Calculated properties

DFT-HSE06 run on Al4 As1 Sb3 in P-43m, Ti interstitial, chemically ordered alloy finished: nearest-neighbour Ti–Al distance, charge state +2 = 2.83 angstrom